DFT results

Calculations on three-coordinated Si defect (2 × Si, 1 × O neighbors) near the interface of Si(001) with a SiO2/HfO2 stack, SiO2 next to the Si (0.5 Å into the Si from interface 4, the lower (001) face of Si against SiO2, total charge -1, reaction: Si-H + H in a bond of the channel → bare Si + H2) with HSE06 hybrid DFT (remark: one path at one site in one model; the bonds that change differ from those named; this method missed its lab check) yield an energy of the initial state relative to the neutral dangling bond alone, H2 in the gas and an electron at the conduction edge of Si of -0.78 eV and an energy of the transition state relative to the neutral dangling bond alone, H2 in the gas and an electron at the conduction edge of Si of 0.75 eV.